First-principles data

Q: What does r2SCAN on HSE06 geometries give for a C_O-Nb_Hf pair in monoclinic hafnium oxide (charge 0, spin 1/2, on the O site with 4 Hf at a mean 2.20 Å, about C1 symmetry, nucleus: Hf with 6 O at 2.03 to 2.25 Å and 1 C at 2.37 Å, 2.37 Å from the atom with the most spin) (remark: hardly checked against measurements for such a metal; this charge is never the stable one; the isotropic part lacks core polarization)?
A: The isotropic ¹⁷⁷Hf hyperfine coupling a is 69.5 MHz and the axial ¹⁷⁷Hf hyperfine coupling b (A∥ = a + 2b) is 11.7 MHz.

Q: What does DD-PBE0 on HSE06 geometries give for an Al_Hf-N_O pair in HZO (HfZrO4) in Pc, monoclinic (polar orthorhombic phase, Hf and Zr in alternate (001) planes, charge -1, spin 1/2, on the O site with 2 Hf and 1 Zr at a mean 2.11 Å, about C1 symmetry, nucleus: Hf with 6 O at 2.02 to 2.32 Å and 1 N at 2.23 Å, 2.23 Å from the atom with the most spin) (remark: this charge is never the stable one; the isotropic part lacks core polarization)?
A: The isotropic ¹⁷⁷Hf hyperfine coupling a is -19.6 MHz and the axial ¹⁷⁷Hf hyperfine coupling b (A∥ = a + 2b) is -0.68 MHz.

Q: What does HSE give for a Ti_Hf-V_Si pair in hafnon (hafnium silicate) (charge -3, spin 1/2, about Cs symmetry, nucleus: Hf with 8 O at 1.92 to 2.36 Å, 4.5 Å from the atom with the most spin) (remark: the isotropic part lacks core polarization)?
A: The isotropic ¹⁷⁷Hf hyperfine coupling a is 4.72 MHz and the axial ¹⁷⁷Hf hyperfine coupling b (A∥ = a + 2b) is 0.55 MHz.

Task: estimate the r2SCAN on HSE06 geometries result for a F_O-Hf_Al pair in corundum (alumina) (charge +1, spin 1/2, about C1 symmetry, nucleus: Hf with 5 O at 1.99 to 2.12 Å and 1 F at 2.10 Å, part of the defect and with the most spin) (remark: hardly checked against measurements for such a metal; the orbital term is left out, and may be large; the isotropic part lacks core polarization).
Answer: isotropic ¹⁷⁷Hf hyperfine coupling a 21.6 MHz and axial ¹⁷⁷Hf hyperfine coupling b (A∥ = a + 2b) -12.9 MHz